formula	space group	theory	density of states effective mass for electrons [m_0]	conduction band effective density of states Nc at 300 K [cm⁻³]	energy of the next same-spin conduction band above the lowest conduction band [eV]	mh* [m_0]	hole DOS mass mdh [m_0]	NV (300 K) [cm⁻³]
TcAg3Cl7	Cm	r2SCAN+rVV10	4.8	2.7e+20	0.04	3.1	2.9	1.3e+20